Compound; Symmetry; Theory; Remark; Result
zinc-blende GaP; F-43m; r2SCAN; signs depend on the cell's orientation; piezoelectric strain coefficient (d14) -2.0 pC/N
Cu3VSe2S2; Cmm2, No. 35; r2SCAN; signs depend on the cell's orientation; "piezoelectric strain coefficient (d15) 4.9 pC/N; piezoelectric strain coefficient (d24) -6.6 pC/N; piezoelectric strain coefficient (d31) 1.9 pC/N; piezoelectric strain coefficient (d32) -2.7 pC/N; piezoelectric strain coefficient (d33) 0.4 pC/N"
Cu2HgSiTe3S; Cm, No. 8; r2SCAN+rVV10 and r2SCAN; signs depend on the cell's orientation; "piezoelectric strain coefficient (d31) 3.5 pC/N; piezoelectric strain coefficient (d32) 0.9 pC/N; piezoelectric strain coefficient (d33) -1.9 pC/N; piezoelectric strain coefficient (d35) -0.2 pC/N"
Ag2CdSiTeS3; Cm, No. 8; r2SCAN; signs depend on the cell's orientation; "piezoelectric strain coefficient (d11) 0.4 pC/N; piezoelectric strain coefficient (d12) 1.7 pC/N; piezoelectric strain coefficient (d13) -1.8 pC/N; piezoelectric strain coefficient (d15) 16.6 pC/N; piezoelectric strain coefficient (d24) -11.6 pC/N; piezoelectric strain coefficient (d26) -1.7 pC/N"